- tetragonal Cu2CdGeTe4 (I-4), under biaxial strain of -3% in the (001) plane: SevenNet-l3i5 (machine-learned potential) volume per atom 29.0 Å³/atom
- orthorhombic Ag2In4BiSbSe4 (C222), at the lattice parameters of Ag2In4BiSbTe4: DFT (r2SCAN) avg. NN distance r_NN 2.802 angstrom, average distance from the Se site to its 4 nearest neighbors 2.791 angstrom